| formula | space group | case | functional | remark | result |
|---|---|---|---|---|---|
| Ag (metallic silver) | Fm3̄m, No. 225 | Os in solid solution | RPBE on r²SCAN geometries | the same calculation in r2SCAN missed its lab check on differences between solutes | equilibrium activation energy of diffusion by vacancies, from its most stable site 1.98 eV |
| amorphous HfO₂ surface with F at an areal density of 6.7 atoms/nm² | - | S atom (bonded to 2 H, and to Hf of the surface) of intact adsorbed H2S, θ = 0.84 nm⁻² | r²SCAN on r²SCAN+rVV10 geometries | one small patch, and a learned potential made the glass; the surface is metastable, as it has a lower form | Bader charge of S (ground state) 0.06 e; Bader charge of S (with the core hole, counting its charge) -0.02 e; adsorbate's gain of Bader electrons with the core hole (which overstates the charge transfer) 0.15 |
| the reaction AlH2(EtCp)* → AlH(EtCp)* + H* on Al/Ru-terminated RuAl(110) | - | - | r²SCAN+rVV10//rev-vdW-DF2 | the same calculation in rev-vdW-DF2 missed its lab check; an adsorbate's ring lies on the surface, and has nearly left its metal; the slab's lower magnetic state isn't used; the top lies below the separated reactants or products | activation barrier from the adsorbed reactant 0.03 eV |
| one additional Ga atom in a low-density amorphous SiO₂ network | - | charge state 0, averaged over the lowest-energy site in each cell | r²SCAN+rVV10 on r²SCAN geometries | not checked against measurements; the glass is a bond-switching model | solution energy (against bulk Ga) 2.48 eV; solution energy (against a free Ga atom) -0.55 eV |
| amorphous indium gallium zinc oxide with an atomic ratio of In:Ga:Zn = 2:3:1 | - | O atom (of a hydroxyl; neighbours In at 2.14 Å (which has 5 O), In at 2.37 Å (6 O), In at 2.43 Å (5 O); H at 0.986 Å; 0.99 Å from the defect) at interstitial H (charge +1; as a hydroxyl; nearest metals In at 2.5 Å, In at 2.6 Å, In at 2.8 Å, In at 2.9 Å and Ga at 3.1 Å), 1 eV broadening applied, energy calibrant: measured ZnO peak | LAK with a full core hole on r²SCAN geometries | not checked against measurements; a learned potential made the glass | peak cross-section of the O K-edge absorption (1st of 2 peaks) 1.54 Mb; peak cross-section of the O K-edge absorption (2nd of 2 peaks) 0.67 Mb |
| Si(110) surface with all other sites capped by H | - | band of the bend of SiH bonded to three Si (2 modes per cell) at the reacting site after the step SiH3* → SiH* + H2(g) (at two bonded surface atoms (Ge-SiH3 and Ge-H)), simulation cell of 1.3 nm² | r²SCAN+rVV10 | not checked against measurements; the product may have lower forms | infrared intensity (per cell, field normal to the surface) 0.8 km/mol |
| cleavage of the Si–O bond by aqueous HF₂⁻ in the Si(OH)₂F-OSiH₃ cluster model of SiO₂ | - | 1 M etchant, 2 more waters treated explicitly, associative channel, distinct from the lowest-lying path found | PBE0-D3(BJ)/SMD//B3LYP-D4 | this method missed its lab check | Gibbs energy barrier at 25 °C (largest rise from the reactants or any minimum reached first) 38.6 kJ/mol |
| freestanding Hf₀.₅Zr₀.₅O₂ membrane with (001) faces and 6 cation layers, derived from the antipolar orthorhombic Pbca polymorph | - | hkl referred to a 10.0×5.2×5.1 Å cell, Hf/Zr alternating planes, clean surfaces, 2 La substituting Hf and 1 O vacancy per 53 Å², dopants in the topmost cation layer | r²SCAN on r²SCAN+rVV10 geometries | not checked against measurements | solution energy (taking up hexagonal La2O3 and giving off monoclinic HfO2) -0.938 eV per La; change on doping in the vacuum-level step (face near the dopants minus far face) -1.40 eV |
| LuAl₃ | Pm3̄m, No. 221 | single additional Lu atom, on an Al site, having kicked out the Al atom | r²SCAN + dilute-defect thermodynamics | not checked against measurements | effective formation energy at low temperature (stoichiometric crystal) 3.99 eV |
| AlN (aluminium nitride) | - | Zn(Al)-Hᵢ pair, total spin moment of 1 μB in the +1 charge state and 0 μB in the 0 charge state | HSE06 hybrid DFT | from an extrapolated curve; such values missed their lab check | relaxation energy (charge +1, from the geometry of charge 0) 0.47 eV; Huang Rhys factor (charge +1, from the geometry of charge 0) 8.9 |
| GaN (gallium mononitride) | - | Auᵢ defect, charge +2, spin 1/2, about Cs symmetry, nucleus: N with 4 Ga at 1.92 to 1.95 Å, 2.91 Å from the atom with the most spin, mean of 2 alike | DD-PBE0 on HSE06 geometries | the sign means little, as η is near 1 | quadrupole coupling eQVzz/h of ¹⁴N 0.45 MHz |
| reactant complex of the gas-phase abstraction Co(Me-amd)2 + OH → Co(CH3NC(CH2)NCH3)(Me-amd) + H2O | - | quintet; Me-amd: N,N'-dimethylacetamidinate | ωB97X-D3(BJ) | - | C-H distance (bond that the reaction breaks) 1.10 Å; C-H Mayer bond order (bond that the reaction breaks) 0.94; O-H distance (bond that the reaction forms) 5.47 Å; O-H Mayer bond order (bond that the reaction forms) 0.00 |
| pristine rutile SnO₂(110) | - | reaction Sn* + 4 CF3COOH(g) → Sn vacancy holding 4 H + Sn(CF3COO)4(g) at a top Sn atom (originally bonded to 5 O), cell area 1.29 nm² | HSE06-D3(BJ)//r²SCAN+rVV10 | r2SCAN+rVV10 missed its lab check on which materials etch; sensitive to the slab's thickness | overall reaction energy per atom removed -1.33 eV |
| (101)-oriented alpha-cristobalite SiO₂ with 4.9 Q3 Si-OH surface sites per nm² | - | loss peak (mostly the O-H stretch of weakly hydrogen-bonded OH bonded to Si) in the infrared difference spectrum (after less before, reacting groups only, field normal to the surface, 20 cm-1 line width) of the step O-SiMe3* + SiH(NMe2)3 → O-SiH(NMe2)2* + SiMe3(NMe2) (earlier: SiMe3(NMe2) binds at O-H and loses NMe2 as HNMe2), simulation cell of 1.6 nm² | r²SCAN+rVV10 | not checked against measurements; the product may have lower forms | infrared intensity lost (per cell, as that of one line of the same height) 17 km/mol |
| interstitial hydrogen near the GeO₂/Ge(111) heterointerface | - | z = 5.8 Å into a-GeO₂ (z = 0 at interface 1), nearest bonded atoms 1 O at q = +1 and 1 O at q = -1 | HISS | one site in one model; shallow levels aren't counted; includes a wider rearrangement of the stack; its depth differs with its charge | stable charge across the gap of Ge 1 e |
| calcium and titanium co-doped Al₀.₇₅Sc₀.₂₅N, rocksalt phase, at 8.33% and 8.33% of the cation sites, respectively | - | fully relaxed Al₂₈Sc₁₂Ti₄Ca₄N₄₈ supercell, one special quasi-random structure | r²SCAN+rVV10 | this method missed its lab check | energy relative to the wurtzite phase 109.4 meV per formula unit |